* La₂MgPt₄Si₃ [#115]: r²SCAN calculated fundamental gap including spin–orbit effects 0.00 eV
* Co10SnB3 [Fm-3m]: r²SCAN calculated fundamental gap including spin–orbit effects 0.00 eV
* RhPdSn₆ [#12]: r²SCAN calculated fundamental gap including spin–orbit effects 0.00 eV
* Ca₄Hg₃Cd [#166]: r²SCAN calculated fundamental gap including spin–orbit effects 0.00 eV
* PtAu₂Sn₂Bi₂ [#12]: HSE calculated fundamental gap including spin–orbit effects 0.00 eV
* Sr₂AuN [#63]: HSE calculated fundamental gap including spin–orbit effects 0.07 eV
* BaMg₃Pt [#221]: r²SCAN calculated fundamental gap including spin–orbit effects 0.00 eV
* HfTi₂NiPd₃As₄ [#6]: r²SCAN calculated fundamental gap including spin–orbit effects 0.00 eV
* aluminum(III) oxide [#15]: HSE calculated fundamental gap including spin–orbit effects 6.30 eV; vs experiment: Al2O3 (α, R-3c): band gap = 8.7 eV (single crystal)
* TaVMo14 [Cmmm]: r²SCAN calculated fundamental gap including spin–orbit effects 0.00 eV
* HfCr₂Pt₉ [#123]: r²SCAN calculated fundamental gap including spin–orbit effects 0.00 eV
* Hf₂MnRu [#123]: r²SCAN calculated fundamental gap including spin–orbit effects 0.00 eV
* RhTe2 [C2/m]: r²SCAN calculated fundamental gap including spin–orbit effects 0.00 eV; vs experiment: RhTe2 (pyrite type, Pa-3): band gap = 0 eV (a metal, no gap)
* La₂Ir₂Al₃ [#12]: r²SCAN calculated fundamental gap including spin–orbit effects 0.00 eV
* Sr₃WN₃ [#176]: HSE calculated fundamental gap including spin–orbit effects 0.00 eV
* AcH2 [Fm-3m]: r²SCAN calculated fundamental gap including spin–orbit effects 0.00 eV
* Sr3InSn3 [C2/m]: HSE calculated fundamental gap including spin–orbit effects 0.00 eV
* La₄Pt₃Au₅ [#6]: r²SCAN calculated fundamental gap including spin–orbit effects 0.00 eV
* Co3Te2Se2 [C2/m]: r²SCAN calculated fundamental gap including spin–orbit effects 0.00 eV
* Hf₂ZrCo₄Si₄ [#71]: r²SCAN calculated fundamental gap including spin–orbit effects 0.00 eV
* GdGaI [#164]: r2SCAN+rVV10 calculated fundamental gap including spin–orbit effects 0.00 eV
* In15GaSn4 [P4/mmm]: r²SCAN calculated fundamental gap including spin–orbit effects 0.00 eV
* ScIr2Sn2 [Pmmn]: r²SCAN calculated fundamental gap including spin–orbit effects 0.00 eV
* AuGe₂S₂ [#12]: HSE calculated fundamental gap including spin–orbit effects 0.00 eV